Calculated properties

PET-MAD-S 1.6 (machine-learned potential) gives Ag2HgSnS3Te [Cm] a polycrystalline shear modulus in the Voigt-Reuss-Hill approximation of 12.69 GPa, an aggregate Young's modulus Y (VRH) of 34.66 GPa, a Hill-averaged Poisson ratio of 0.365, an aggregate compressional wave velocity VP of 3.170 km s⁻¹, a speed of sound (shear waves, polycrystal) of 1.461 km s⁻¹ and a Debye temperature derived from elastic moduli of 164.4 K.

HISS gives anti-CdCl2-type Y2C (shear strain of +3% between the [11-20] and [1-100] directions) (remark: without LO-TO splitting) an ω_max(Γ) of 419 cm-1.

DFT-r2SCAN gives ordered Sc0.6In0.4N [C2/m, no. 12] (remark: doubtful) a hole conductivity effective mass (directional harmonic mean) of 0.831 m_e.

MACE-MPA-0 (machine-learned potential) predicts that ZnSr2PAs [P21/m, no. 11] has a formation energy from the elements of -0.9 eV per atom.

MGGAC predicts that ordered Ba0.75Sr0.25O [Pm-3m, no. 221] (shear strain of +3% between the [110] and [001] directions) has a calculated VBM–CBM gap of 2.6 eV.

DFT-PBEsol predicts that Al4Ta2Ti [I4/mmm, no. 139] (remark: without LO-TO splitting) has an ω_max(Γ) of 442 cm-1.

DFT-PBEsol predicts that IrMo3Zr2 [R-3m, no. 166] (shear strain of +1.5% between the [11-20] and [1-100] directions) has a lowest ω_opt(Γ) (< 0 if imaginary) of 106.5 cm-1.

SCAN+rVV10 gives ZnAuLaP2 [P3m1, no. 156] a formation energy from the elements of -0.9 eV per atom.

DFT-HSE06 gives BaCuAl2 [R-3m] (remark: doubtful: it includes the strain energy of another functional's geometry) a formation energy from the elements of -0.2 eV per atom.

r2SCAN+D3(BJ) gives As4S3 [R-3m] (at 1.5 GPa) a lowest ω_opt(Γ) (< 0 if imaginary) of 12.98 cm-1.

MACE-MPA-0 (machine-learned potential) predicts that Sc2Sr3O5S [P4/mmm, no. 123] has an elastic stiffness c44 of 16.51 GPa and a Hill-averaged Poisson ratio of 0.349.

r2SCAN+D4 predicts that ordered InP0.6Sb0.4 [I-4m2, no. 119] (remark: doubtful: the gap is so narrow that the bands may be inverted) has an average electron effective mass of 0.03 m_e.